Calculated properties

CuScSe$_{2}$ in I$\bar{4}$2d, substitutional Cd impurity at the Sc site (CdSc), doped with 12.5% cadmium
functional: PBEsol
remark: doubtful
total spin moment per cell: 0.330 μ_B
maximum site-projected spin moment: 0.042 μ_B

InGa3Al2N6 in Cm, neutral Ga vacancy (site 3 of 3), 36-atom cell
functional: r2SCAN+D4
total spin moment per cell: 3 μ_B
maximum site-projected spin moment: 0.530 μ_B

NbOCl$_{3}$ in P$\bar{4}$2$_{1}$m, substitutional N impurity at the O site (NO), doped with 12.5% nitrogen
functional: PBEsol
total spin moment per cell: 1 μ_B
maximum site-projected spin moment: 0.755 μ_B

defect chalcopyrite CdAl2Te4 in I-4, Sb substituting for Cd, 1 in 5
functional: PBE+D3(BJ)
total spin moment per cell: 1 μ_B
maximum site-projected spin moment: 0.200 μ_B

GeSi11 in C2, neutral Si vacancy (site 1 of 6), 36-atom cell
functional: PBE
remark: doubtful: the moment doesn't fit the electron count, so bands are partly filled on this k-mesh
total spin moment per cell: 1.334 μ_B
maximum site-projected spin moment: 0.095 μ_B

YF$_{3}$ in Pnma, substitutional Ti impurity at the Y site (TiY), doped with 12.5% titanium
functional: PBE
total spin moment per cell: 1 μ_B
maximum site-projected spin moment: 0.724 μ_B

TiO$_{2}$ in P3$_{1}$21, substitutional F impurity at the O site (FO), 1-in-18 replacement
functional: PBE
total spin moment per cell: 0.926 μ_B
maximum site-projected spin moment: 0.165 μ_B

ZrSnS$_{4}$ in P3m1, substitutional Al impurity at the Sn site (AlSn), 1-in-4 replacement
functional: r2SCAN+D3(BJ)
remark: doubtful
total spin moment per cell: 0.189 μ_B
maximum site-projected spin moment: 0.017 μ_B

Bi$_{2}$FeAlO$_{6}$ in R3, neutral vacancy on the Bi sublattice (VBi) (site 2 of 2), 40-atom supercell
functional: PBE
remark: not the ground state
total spin moment per cell: 17 μ_B
maximum site-projected spin moment: 3.643 μ_B

Si$_{6}$CN$_{7}$ in P1, middle one of the dopant pairs
functional: PBEsol0
remark: doubtful
total spin moment per cell: 2 μ_B

BaSr$_{2}$O$_{3}$ in P$\bar{3}$m1, neutral vacancy on the O sublattice (VO) (next to 6 Sr), 24-atom supercell
functional: PBEsol
remark: doubtful: the moment doesn't fit the electron count, so bands are partly filled on this k-mesh
total spin moment per cell: 0.667 μ_B
maximum site-projected spin moment: 0.013 μ_B

In2Al2AsSb3 in Pmm2, Ti substituting for In (next to 2 As and 2 Sb), 1 in 8
functional: LDA
total spin moment per cell: 0.933 μ_B
maximum site-projected spin moment: 0.824 μ_B